Simulation summary

## RuBrF3 [Cmmm]
r²SCAN+rVV10 results
size of the Br NMR quadrupolar coupling CQ: 284 MHz
highest NQR transition frequency for Br: 145 MHz

## SrMgPd [P4/nmm]
DFT (r2SCAN) results
size of the Mg NMR quadrupolar coupling CQ: 0.953 MHz
highest NQR transition frequency for Mg: 0.286 MHz
main component Vzz of the EFG tensor at Pd: -3.37 ×10²¹ V/m²
electric field gradient asymmetry η at the palladium nucleus: 0.00
size of the Pd NMR quadrupolar coupling CQ: 53.8 MHz
highest NQR transition frequency for Pd: 16.1 MHz

## Cu2Ni3Ti2 [C2/m, no. 12]
DFT (r2SCAN) results
size of the Cu NMR quadrupolar coupling CQ: 6.21 MHz
highest NQR transition frequency for Cu: 3.37 MHz

## SrCaAg2 [Pmma]
DFT (r2SCAN) results
size of the Ca NMR quadrupolar coupling CQ: 0.758 MHz
highest NQR transition frequency for Ca: 0.157 MHz